Computed values

According to r2SCAN, Sc6AsO12 (space group R-3) has an absolute value of the nuclear quadrupole coupling constant of arsenic of 12.0 MHz and a maximum arsenic nuclear quadrupole resonance (NQR) frequency of 6.00 MHz.
At the r2SCAN level, Zr3Ru3Ge2Si (space group P-62m) shows an absolute value of the nuclear quadrupole coupling constant of ruthenium of 22.3 MHz, a maximum ruthenium nuclear quadrupole resonance (NQR) frequency of 6.40 MHz, a Vzz(Ge) of -1.83 ×10²¹ V/m², a ηQ(Ge) of 0.00, an absolute value of the nuclear quadrupole coupling constant of germanium of 8.66 MHz and a maximum germanium nuclear quadrupole resonance (NQR) frequency of 1.44 MHz.
At the r2SCAN level, scandium titanium tantalum nitride (Sc2TiTaN4) (space group P2/m) shows an absolute value of the nuclear quadrupole coupling constant of tantalum of 293 MHz and a maximum tantalum nuclear quadrupole resonance (NQR) frequency of 57.4 MHz.
At the r2SCAN level, chromium manganese gallium carbide (CrMnGaC) (space group P-3m1) shows an absolute value of the nuclear quadrupole coupling constant of manganese of 12.7 MHz, a maximum manganese nuclear quadrupole resonance (NQR) frequency of 3.72 MHz, a Vzz(Ga) of -11.9 ×10²¹ V/m², a ηQ(Ga) of 0.01, an absolute value of the nuclear quadrupole coupling constant of gallium of 49.2 MHz and a maximum gallium nuclear quadrupole resonance (NQR) frequency of 24.6 MHz.
At the r2SCAN+rVV10 level, C14H2F10N2O2 (space group P21/c) shows an absolute value of the nuclear quadrupole coupling constant of oxygen of 9.33 MHz, a maximum oxygen nuclear quadrupole resonance (NQR) frequency of 2.77 MHz, a Vzz(N) of -7.36 ×10²¹ V/m², a ηQ(N) of 0.58, an absolute value of the nuclear quadrupole coupling constant of nitrogen of 3.64 MHz and a maximum nitrogen nuclear quadrupole resonance (NQR) frequency of 3.25 MHz.
According to r2SCAN+rVV10, C12H9Cl4NO (space group P-1) has an absolute value of the nuclear quadrupole coupling constant of nitrogen of 3.62 MHz and a maximum nitrogen nuclear quadrupole resonance (NQR) frequency of 3.03 MHz.
According to r2SCAN, intermetallic Sr2InGa2 (space group P4/mbm) has an absolute value of the nuclear quadrupole coupling constant of indium of 94.1 MHz, a maximum indium nuclear quadrupole resonance (NQR) frequency of 15.7 MHz, a Vzz(Ga) of 6.52 ×10²¹ V/m², a ηQ(Ga) of 0.84, an absolute value of the nuclear quadrupole coupling constant of gallium of 27.0 MHz and a maximum gallium nuclear quadrupole resonance (NQR) frequency of 15.0 MHz.
At the r2SCAN+U level, BaMnAsO6 (space group P312) shows an absolute value of the nuclear quadrupole coupling constant of manganese of 14.7 MHz, a maximum manganese nuclear quadrupole resonance (NQR) frequency of 4.40 MHz, a Vzz(As) of 0.23 ×10²¹ V/m², a ηQ(As) of 0.00, an absolute value of the nuclear quadrupole coupling constant of arsenic of 1.75 MHz and a maximum arsenic nuclear quadrupole resonance (NQR) frequency of 0.877 MHz.